hcp zinc metal | r2SCAN+rVV10 | bulk elastic modulus 87 GPa [experiment: bulk modulus 59.8 GPa (hcp)]
Si₃Te₄ (R3̄m) | r2SCAN+rVV10 | net magnetization 0.00 μB/atom
Ca2BeZn3P4 (C2/m) | DFT-r2SCAN | modulus of rigidity 53 GPa | elastic modulus (E) 129 GPa
(011̄2) Mg₄Cr₃TiN₈ surface (R3̄m), slab: large | RPBE (remark: relaxed again into space group C2) | H adsorption energy (RPBE) -0.94 eV | Cl adsorption energy (RPBE) -0.98 eV | difference in energy of adsorption (H minus Cl) at the GGA-RPBE level 0.04 eV
BAs (boron monoarsenide) (R3̄m), hydrogen interstitial (Hᵢ) | the study of a defect (r2SCAN+rVV10, against HSE06's band edges) | ΔEf of the defect at midgap under optimal growth conditions for its formation 2.25 eV
delafossite YCuO2 (R-3m) | r2SCAN+U | modulus of rigidity 36 GPa | elastic modulus (E) 100 GPa
Co₂Mn₄O₁₁ (P1̄) | r2SCAN+U | ΔHf -1.61 eV atom⁻¹
Ti2RuOs (Fm-3m), (111) surface | DFT-r2SCAN | γ_surf 3.18 J/m^2